Computed values

crystal & case & functional & remark & result \\
\hline
perovskite SrTiO$_3$ with 2 La substituting for Sr and 1 Sr vacancy per 8 formula units & stress-free P-4m2 structure, most stable ordering found, pseudocubic frame with a ≤ b ≤ c & r2SCAN+rVV10 & not checked against measurements & cell parameter a 3.880 Å; b-axis lattice constant 3.880 Å; unit-cell dimension c 3.894 Å; volume per f.u. 58.63 Å^3; mean angle subtended at a shared anion by adjacent octahedral cations 169.5 ° \\
perovskite-type SrHfO$_3$ & biaxially strained (110) film, ε = -2%, Pnma structure, pseudocubic axes a$_{pc}$ ≤ b$_{pc}$ & DFT-LDA & not checked against measurements & cell parameter a 4.035 Å; b-axis lattice constant 4.035 Å; unit-cell dimension c 3.956 Å; volume per f.u. 64.35 Å^3; mean angle subtended at a shared anion by adjacent octahedral cations 154.3 °; maximum lattice angle deviation from 90° 2.2 ° \\
rutile TiO2 with 1 Al for Ti and 1 F for O in 8 formula units & lowest arrangement found, (110) film at 0% biaxial strain, space group Cm, the ideal rutile cell's axes a ≤ b & DFT-LDA & not checked against measurements & cell parameter a 4.537 Å; b-axis lattice constant 4.537 Å; unit-cell dimension c 2.914 Å; volume per f.u. 30.00 Å^3; maximum lattice angle deviation from 90° 0.8 ° \\
polar orthorhombic Hf$_{0.5}$Zr$_{0.5}$O$_2$ (space group 29) with cation-site Pb at 3.12% and compensating O vacancies on 1.56% of the O sublattice & 0 GPa, Zr$_{16}$Hf$_{15}$PbO$_{63}$ quasirandom supercell, single configuration & HSE06 hybrid DFT & not checked against measurements & unit-cell parameter a 5.273 Å; b lattice parameter 5.045 Å; cell length c 5.091 Å \\